DFT results

## ZnF2(110) with one added ZnF2 unit, ligand transfer F* + SiHCl(CH3)2 → Cl* + SiHF(CH3)2, which hands Cl to the added Zn atom (originally bonded to 5 F), 1.65 nm² cell
HSE06-D3(BJ)//r²SCAN+rVV10 results
remark: r2SCAN+rVV10 missed its lab check on barriers; a more strongly bound state lies off this path; the product has a lower form
overall barrier (largest rise from any state to a later one, desorption included): 0.99 eV